Calculated properties

1. GeSi4C4Sn (space group P3m1), +2% biaxial strain parallel to (10-10), zero out-of-plane strain: GGA-PBEsol average DOS within approximately ±0.2 eV of the Fermi level 0.205 states/eV per atom, strain energy Es 11.61 meV per atom, average in-plane stress (tensile positive) 6.800 GPa
2. Cd3PSb (space group Pmm2): GGA-PBE average DOS within approximately ±0.2 eV of the Fermi level 0.181 states/eV per atom
3. L12 NbZn3 (space group Pm-3m): GGA-PBEsol average DOS within approximately ±0.2 eV of the Fermi level 0.340 states/eV per atom, average Fermi velocity 5.555 10⁵ m/s, VRH shear modulus G 80.89 GPa, E_VRH 203.3 GPa, C11 217.2 GPa, C12 100.2 GPa
4. PbBeAs2 (space group R3m): PW91 average DOS within approximately ±0.2 eV of the Fermi level 0.124 states/eV per atom
5. GaTlPAs (space group P3m1), uniaxial strain ε = -1% along [0001]: GGA-PBEsol (remark: doubtful) average DOS within approximately ±0.2 eV of the Fermi level 0.042 states/eV per atom
6. TlBi2 (space group P6/mmm): r²SCAN average DOS within approximately ±0.2 eV of the Fermi level 0.462 states/eV per atom
7. hcp Cu (space group P6_3/mmc): DFT-LDA average DOS within approximately ±0.2 eV of the Fermi level 0.316 states/eV per atom
8. MoAgO3 (space group Pm-3m): WC average DOS within approximately ±0.2 eV of the Fermi level 0.234 states/eV per atom